Calculated properties

crystal & system & functional & minimum optical phonon frequency ω_min at the Γ point (imaginary modes negative) [cm-1] \\
\hline
cubic boron monophosphide & +3% [111] uniaxial strain & GFN1-xTB (tight binding) & 740.6 \\